Computed values

DFT-PBE gives orthorhombic NbTa2N3 (010) (No. 46) (film 8.9 angstroms in thickness) a calculated bandgap of 0.00 eV.
DFT-r2SCAN gives trigonal In2CO (11-20) (No. 156) (film 3.7 angstroms in thickness) a valence band maximum below the vacuum level of 5.26 eV.
DFT-PBE gives trigonal ordered KSnAs0.5Sb0.5 (11-20) (No. 156) (film 8.7 angstroms in thickness) a surface energy of 0.31 J m-2.
r2SCAN+D3(BJ) predicts that an ultrathin sheet of monoclinic ordered Hf0.5Zr0.5SeTe (No. 10) (N = 2 layers) has a workfunction of 5.05 eV.